First-principles data

formula; symmetry; system; functional; remark; result
HfO2; #29; complex formed by a substitutional lanthanum impurity at the hafnium site and a substitutional carbon impurity at the oxygen site, charge 0, spin 1/2, on the O site with 4 Hf at a mean 2.18 Å, about C1 symmetry, nucleus: Hf with 6 O at 2.05 to 2.17 Å and 1 C at 2.57 Å, 2.57 Å from the atom with the most spin; DD-PBE0 on HSE06 geometries; "the electron may be partly the host's own; the isotropic part lacks core polarization"; "¹⁷⁷Hf isotropic hyperfine parameter a_iso 55.1 MHz; dipolar ¹⁷⁷Hf hyperfine coupling constant T (A∥ = a_iso + 2T) 7.98 MHz"
reaction Rh(CH2CHCHCH2)(Cp)* → Rh(cyclo[CCHCHCHCH])(CH2CHCHCH2)* + H* on Rh(100); -; -; optB88-vdW//rev-vdW-DF2; "the same calculation in rev-vdW-DF2 missed its lab check; it probably has a faster way to split"; TS energy vs. gas-phase reactant -3.31 eV
AlN(0001) with 3/4 ML of F (1 ML = one per top-layer Al atom); -; O atom (bonded to C) of intact adsorbed CO, coverage 1.00 per nm²; r²SCAN ΔSCF on r²SCAN+rVV10 geometries; "not checked against measurements; the slab has an unscreened polarization field; a bond of the surface opens; less sure, as electrons probably drifted into a level that the hole pulls down"; "O 1s core-level shift (CLS) from the line of O bound to C in gas-phase CO -1.03 eV; final-state component ΔE_final of the O 1s shift from O bonded to C in CO gas -2.53 eV"
bare Co(0001) slab; -; "Cl atom (in Cl4W; bonded to W, and to Co of the surface; one of 2 alike) of reacted WCl6 (split into Cl4W (on Co) and 2 × Cl (on Co)), coverage 1.19 per nm²"; RPBE ΔSCF on r²SCAN+rVV10 geometries; "not checked against measurements; other products may be lower"; Cl 2p3/2 BE shift (after adding the work function of the surface without adsorbates, reference: Cl attached to W in WCl6 vapor) -2.22 eV
monoclinic ZrO2; P21/c; Mn on Zr's site, net spin 3 μB at charge 0 and 4 μB at charge -1; r²SCAN; "the host also self-traps holes; such energies were too low in their lab check"; "vertical emission energy for recombination of a valence band hole with the defect in charge state -1 0.66 eV; E_opt (vertical), hole photoionization to the valence band from charge 0 3.00 eV"
non-crystalline In–Ga–Zn oxide with [In]:[Ga]:[Zn] = 2:1:2; -; "In atom (neighbours O at 2.17, 2.18, 2.18, 2.22, 2.22 and 2.43 Å; nearest metal In at 3.09 Å; 3.34 Å from the defect) at interstitial H (charge +1; as a hydroxyl; nearest metals Ga at 2.4 Å, Zn at 2.4 Å, Ga at 2.9 Å, Zn at 3.0 Å and In at 3.3 Å)"; r²SCAN; "not checked against measurements; a learned potential made the glass; without the cell's charged background, about 0.2 eV higher per unit of positive charge; with the core hole its sign may differ"; "initial-state In 1s core-level binding energy shift relative to the In average in the defect-free film 0.49 eV; initial-state contribution to the In 1s binding energy shift, referenced to the same atom with no defect present 0.14 eV"
Ru(CH2CHCHCH2)(PhEt) adsorbed on Ru(10-15) precovered with 11.8 H per nm²; -; 1.69 nm² cell, PhEt: ethylbenzene; rev-vdW-DF2; an adsorbate's ring lies on the surface, and has nearly left its metal; "net adsorbate charge (Bader partitioning of the electron density) -0.33 e; adsorbate-induced work function change -1.16 eV; harmonic ν_max of the adsorbate 3075 cm-1"
gaseous AlMe(NH2)2; -; name: diamido(methyl)aluminium; binary-encounter-Bethe (BEB) theory on G0W0 levels//ωB97X-D3(BJ); not checked against measurements; electron energy at the ionization cross section maximum 70 eV